Simulation summary

Task: estimate the DFT (r2SCAN) result for a Be(B) center in c-BN.
Answer: Q_Bader(Be), q = -1 1.70 e

Task: estimate the DFT (r2SCAN) result for a Be(Pb) center in orthorhombic perovskite PbZrO3 (space group No. 55) (4g Wyckoff position, first coordination shell of 4 oxygen atoms at an average distance of 2.50 Å).
Answer: Q_Bader(Be), q = 0 1.75 e and Q_Bader(Be), q = -2 1.74 e

Task: estimate the r2SCAN+rVV10 result for a Be(W) center in 2H-WSe2 (remark: this charge state isn't settled).
Answer: Q_Bader(Be), q = -3 1.60 e

Task: estimate the DFT (r2SCAN) result for a Be(Zr) center in polar orthorhombic ZrO2 (remark: this charge state isn't settled).
Answer: Q_Bader(Be), q = +3 1.77 e, Q_Bader(Be), q = +2 1.77 e and Q_Bader(Be), q = +1 1.76 e

Q: What does r2SCAN+rVV10 give for Be on Sn's site in α-SnO (space group P4/nmm)?
A: The Q_Bader(Be), q = 0 is 1.75 e.